First-principles data

## As₄BaCu₈ (I4/m, No. 87)
DFT (r2SCAN) results
states at the Fermi level: 0.29 per eV per atom

## B₆Ta₂Ti (P6/mmm, No. 191)
DFT (r2SCAN) results
states at the Fermi level: 0.23 per eV per atom

## B₃C₃Mn₂₃ (R3m, No. 160)
DFT (r2SCAN) results
states at the Fermi level: 0.59 per eV per atom

## Mg3ZrNi8 (R3m)
DFT (r2SCAN) results
states at the Fermi level: 0.73 per eV per atom

## Br₉Cs₃Pb₂ (P3̄m1, No. 164)
r²SCAN+rVV10 results
states at the Fermi level: 0.086 per eV per atom

## La₃PdZn (C2/m, No. 12)
DFT (r2SCAN) results
states at the Fermi level: 0.88 per eV per atom

## La₄P₃ (I4̄3d, No. 220)
r²SCAN+rVV10 results
states at the Fermi level: 1.02 per eV per atom

## Li2IrIn (F-43m)
DFT (r2SCAN) results
states at the Fermi level: 0.29 per eV per atom

## BiSnZr₆ (Amm2, No. 38)
DFT (r2SCAN) results
states at the Fermi level: 0.66 per eV per atom

## As₄Ca₃Pd₂Zn₂ (P3̄m1, No. 164)
DFT (r2SCAN) results
states at the Fermi level: 0.36 per eV per atom

## As₂Ge₂NbTi (P4mm, No. 99)
DFT (r2SCAN) results
states at the Fermi level: 0.28 per eV per atom

## AlMnNi₂ (I4/mmm, No. 139)
DFT (r2SCAN) results
states at the Fermi level: 0.42 per eV per atom

## Rh₂Sc₃Y₂ (C2/m, No. 12)
DFT (r2SCAN) results
states at the Fermi level: 0.97 per eV per atom

## Bi₂CrZr₄ (I4/mcm, No. 140)
DFT (r2SCAN) results
states at the Fermi level: 0.18 per eV per atom

## Ga₂Pd₂Y (I4/mmm, No. 139)
DFT (r2SCAN) results
states at the Fermi level: 0.56 per eV per atom

## Hf₂In₃Ir₂Zr (Amm2, No. 38)
DFT (r2SCAN) results
states at the Fermi level: 0.31 per eV per atom